Formula & Case & Functional & Si-O distance (bond to the leaving group) [Å] \\
\hline
third intermediate in the aqueous cleavage of the Si-O bond of Si(NHSiH3)(OSiH3)(OH)-OSiH3 (a cluster model of silicon oxynitride) by acid hydrolysis with H3O⁺ & 3 further explicit waters, etchant at 1 mol/L, associative path; at this point: adduct & B3LYP-D4/C-PCM & 1.911 \\